- amorphous SiO2 with 4.1 Si-CH3 per nm², recoil ejection of Si(CH3)2 from the surface, kick along the outward normal to the group Si(CH3)2 as a whole, which has 2 Si-O bonds to the surface and whose Si lies 2.64 Å below the highest atom, 1.45 nm² cell at 0 K, one trajectory after a recoil of 15.83 eV: r2SCAN molecular dynamics (remark: a learned potential made the glass) maximum attractive force on the departing Si(CH3)2 5.97 eV/Å, Δz of Si(CH3)2 at F_max 0.990 Å, SiO(CH3)2 desorption angle, measured from the normal as it comes clear 58 degrees, in-plane centre-of-mass kinetic energy of the SiO(CH3)2 group as it comes free 1.56 eV, internal (rotational + vibrational) kinetic energy of the ejected SiO(CH3)2 as it comes clear 0.83 eV, slab kinetic energy at the moment of SiO(CH3)2 escape 2.48 eV